First-principles data

* FeCo4Ga5 [P4/mmm, #123]: r2SCAN meta-GGA enthalpy of formation -0.1 eV atom⁻¹